Calculated properties

Q: What does DFT-r2SCAN give for V2Al2O7 (space group P-1, no. 2)?
A: The G-modulus is 116 GPa and the E is 296 GPa.